Computed values

According to HSE06-D3(BJ)//r2SCAN+rVV10, the reaction H(g) + Cl* → HCl(g) (abstraction by a radical) at a surface Si atom on Cl-covered Si(001)-2×1, strained by −1.5% in its plane (2.29 nm² cell) (remark: r2SCAN+rVV10 missed its lab check on barriers) has an activation barrier from the adsorbed state of 0.36 eV, an E_TS − E(separated reactants) of 0.34 eV, a reverse barrier height with respect to the products in their adsorbed state of 0.93 eV and an overall energy barrier including desorption (largest rise from any state to a later one) of 0.36 eV.
According to rev-vdW-DF2//r2SCAN+rVV10, the reaction O-H* + Hf(NO3)4 → O-Hf(NO3)3* + HNO3 on a-SiO2 (4.1 OH/nm²) (1.45 nm² supercell) (remark: r2SCAN+rVV10 missed its lab check on barriers; one patch of a glass that a learned potential made; the slab has a lower form) has an E_a from the adsorbed state of 1.07 eV and an energy of the transition state with respect to the separated reactants of -0.25 eV.
At the RPBE//r2SCAN+rVV10 level, the reaction O-H* + BCl3 → O-BCl2* + HCl (first ligand exchange) on α-phase Al2O3(0001) surface after hydroxylation, with an areal density of bridging OH of 15.3 nm⁻² (1.37 nm² surface cell) (remark: r2SCAN+rVV10 missed its lab check on barriers) shows an activation barrier from the adsorbed state of 0.38 eV and an E_TS − E(separated reactants) of 0.06 eV.
At the rev-vdW-DF2//r2SCAN+rVV10 level, the reaction H* + H* → H2(g) (recombinative desorption; both atoms leave one Ge atom) with both atoms from the first of two neighbouring top atoms that aren't dimerised (GeH-H and GeH-H) on H-covered Si(001)-2×1, with its top layer of Ge (2.36 nm² surface cell) (remark: r2SCAN+rVV10 missed its lab check on barriers) shows a reaction barrier of 1.53 eV and a reverse barrier height with respect to the products in their adsorbed state of 0.63 eV.
According to optB88-vdW//r2SCAN+rVV10, the reaction NH2* + benzotriazole → C6H4N3* + NH3 on a-Si3N4 slab terminated by NH2 (4.3 nm⁻²) and NH (4.3 nm⁻²) (1.16 nm² supercell) (remark: r2SCAN+rVV10 missed its lab check on barriers; its edge-sharing tetrahedra may be unusually reactive; one patch of a glass that a learned potential made; the saddle may be that of another motion; the slab has a lower form) has an E_a from the adsorbed state of 1.16 eV and an energy of the transition state with respect to the separated reactants of -0.04 eV.
At the ωB97M-V//r2SCAN+rVV10 level, the reaction O-H* + Hf(NEtMe)4 → O-Hf(NEtMe)3* + HNEtMe (Hf(NEtMe)4 = tetrakis(ethylmethylamido)hafnium) at a full inhibitor layer of trimethoxy(propyl)silane (bound by Si(nPr)(OMe)3 + H* → SiC5H13O2* + CH4O; 2.5 per nm²), less one molecule per cell, on a-HfO2 (6.7 OH/nm²) (1.19 nm² supercell) (remark: not checked against measurements; crowded by its periodic images; one patch of a glass that a learned potential made) shows an E_a from the adsorbed state of 1.26 eV.
According to RPBE//r2SCAN+rVV10, the reaction triazole → C2H2N3* + H* (by N-H scission, with the H going to the surface's N; triazole = 1,2,4-triazole) on clean TiN(100) (1.16 nm² supercell) (remark: r2SCAN+rVV10 missed its lab check on barriers; its electronic state is in doubt) has an E_a from the adsorbed state of 0.30 eV.
According to rev-vdW-DF2//r2SCAN+rVV10, the reaction SiH4(g) + H* → SiH3* + H2(g) (exchange with a surface group; the molecule's Si atom gives one of its own H atoms to the leaving group, and takes the surface's) at a surface In atom on H-covered InN(0001) (H on three top atoms in four, 1.30 nm² cell) (remark: not checked against measurements; the saddle covers only part of the step) has an activation barrier from the adsorbed state of 0.89 eV, an E_TS − E(separated reactants) of 0.45 eV and a reverse barrier height with respect to the products in their adsorbed state of 0.95 eV.